compound  space group  system  method  formation energy [eV]
LaPd5Al2  No. 139  neutral lanthanum vacancy defect (v_La), 32-atom supercell, referenced to the pure elements  DFT-PBEsol  4.26
AuSnSb  No. 216  neutral copper interstitial defect (Cu_i), 24-atom supercell, referenced to the pure elements  PET-MAD-S 1.6 (machine-learned potential)  1.25